DFT results

1. IrTe6I3 [No. 167], 193Ir Mössbauer parameters: r²SCAN+rVV10 electric quadrupole splitting at the iridium nucleus -0.16 mm/s, V_zz(Ir) -1.04 ×10²¹ V/m², η_Q(Ir) 0.00
2. Cu3Ir [No. 166], 193Ir Mössbauer parameters: DFT (r2SCAN) electric quadrupole splitting at the iridium nucleus 1.89 mm/s, V_zz(Ir) 12.2 ×10²¹ V/m², η_Q(Ir) 0.00
3. LaAuAl4 [Cmcm], 197Au Mössbauer spectrum: DFT (r2SCAN) electric quadrupole splitting at the gold nucleus 0.31 mm/s, V_zz(Au) 2.90 ×10²¹ V/m², η_Q(Au) 0.27
4. Au4Cu5 [No. 139], 197Au Mössbauer parameters: DFT (r2SCAN) electric quadrupole splitting at the gold nucleus 0.24 mm/s, V_zz(Au) 2.22 ×10²¹ V/m², η_Q(Au) 0.02
5. Au2RaF12 [No. 115], 197Au Mössbauer parameters: r²SCAN+rVV10 electric quadrupole splitting at the gold nucleus -0.38 mm/s, V_zz(Au) -3.50 ×10²¹ V/m², η_Q(Au) 0.46
6. ScAuSrTe3 [No. 62], 197Au Mössbauer parameters: r²SCAN+rVV10 electric quadrupole splitting at the gold nucleus -0.63 mm/s, V_zz(Au) -5.92 ×10²¹ V/m², η_Q(Au) 0.00
7. TiNi2Ir [P4/mmm], 193Ir Mössbauer spectrum: DFT (r2SCAN) electric quadrupole splitting at the iridium nucleus -2.33 mm/s, V_zz(Ir) -15.1 ×10²¹ V/m², η_Q(Ir) 0.00
8. In2IrRhLa6 [No. 148], 193Ir Mössbauer parameters: DFT (r2SCAN) electric quadrupole splitting at the iridium nucleus 0.94 mm/s, V_zz(Ir) 6.11 ×10²¹ V/m², η_Q(Ir) 0.00
9. Zn8Ir [No. 139], 193Ir Mössbauer parameters: DFT (r2SCAN) electric quadrupole splitting at the iridium nucleus 0.81 mm/s, V_zz(Ir) 5.24 ×10²¹ V/m², η_Q(Ir) 0.00
10. LaGaIrO6 [P-31c], 193Ir Mössbauer spectrum: DFT (r2SCAN) electric quadrupole splitting at the iridium nucleus 0.46 mm/s, V_zz(Ir) 2.89 ×10²¹ V/m², η_Q(Ir) 0.38
11. AuAg5Se4 [No. 12], 197Au Mössbauer parameters: DFT (r2SCAN) electric quadrupole splitting at the gold nucleus 1.82 mm/s, V_zz(Au) 16.0 ×10²¹ V/m², η_Q(Au) 0.65
12. IrZr4Si [No. 124], 193Ir Mössbauer parameters: DFT (r2SCAN) electric quadrupole splitting at the iridium nucleus -4.52 mm/s, V_zz(Ir) -29.3 ×10²¹ V/m², η_Q(Ir) 0.00
13. IrY2Ge6 [No. 64], 193Ir Mössbauer parameters: DFT (r2SCAN) electric quadrupole splitting at the iridium nucleus -1.87 mm/s, V_zz(Ir) -11.7 ×10²¹ V/m², η_Q(Ir) 0.46
14. La8IrSn2 [C2/m], 193Ir Mössbauer spectrum: DFT (r2SCAN) electric quadrupole splitting at the iridium nucleus 4.07 mm/s, V_zz(Ir) 25.1 ×10²¹ V/m², η_Q(Ir) 0.55
15. AuPdTa [No. 44], 197Au Mössbauer parameters: DFT (r2SCAN) electric quadrupole splitting at the gold nucleus 0.63 mm/s, V_zz(Au) 5.86 ×10²¹ V/m², η_Q(Au) 0.26
16. AuPdSr2As2 [No. 187], 197Au Mössbauer parameters: DFT (r2SCAN) electric quadrupole splitting at the gold nucleus 4.17 mm/s, V_zz(Au) 39.3 ×10²¹ V/m², η_Q(Au) 0.00
17. IrHg2Na3O6 [No. 12], 193Ir Mössbauer parameters: DFT (r2SCAN) electric quadrupole splitting at the iridium nucleus 1.61 mm/s, V_zz(Ir) 10.4 ×10²¹ V/m², η_Q(Ir) 0.04
18. GaFeIr2 [No. 123], 193Ir Mössbauer parameters: DFT (r2SCAN) electric quadrupole splitting at the iridium nucleus -0.38 mm/s, V_zz(Ir) -2.46 ×10²¹ V/m², η_Q(Ir) 0.00
19. AlAuPt2 [No. 123], 197Au Mössbauer parameters: DFT (r2SCAN) electric quadrupole splitting at the gold nucleus 0.12 mm/s, V_zz(Au) 1.11 ×10²¹ V/m², η_Q(Au) 0.00
20. AuLa3Ge [No. 2], 197Au Mössbauer parameters: DFT (r2SCAN) electric quadrupole splitting at the gold nucleus 1.89 mm/s, V_zz(Au) 15.9 ×10²¹ V/m², η_Q(Au) 0.88
21. IrNiO4 [No. 13], 193Ir Mössbauer parameters: DFT (r2SCAN) electric quadrupole splitting at the iridium nucleus 0.99 mm/s, V_zz(Ir) 5.79 ×10²¹ V/m², η_Q(Ir) 0.84
22. Th3Ir2Ge4 [C2/m], 193Ir Mössbauer spectrum: DFT (r2SCAN) electric quadrupole splitting at the iridium nucleus 5.25 mm/s, V_zz(Ir) 33.4 ×10²¹ V/m², η_Q(Ir) 0.34
23. La4IrPd2 [C2/m], 193Ir Mössbauer spectrum: DFT (r2SCAN) electric quadrupole splitting at the iridium nucleus -1.84 mm/s, V_zz(Ir) -11.7 ×10²¹ V/m², η_Q(Ir) 0.35
24. AuInSe2 [P42/m], 197Au Mössbauer spectrum: r²SCAN+rVV10 electric quadrupole splitting at the gold nucleus -5.60 mm/s, V_zz(Au) -52.7 ×10²¹ V/m², η_Q(Au) 0.11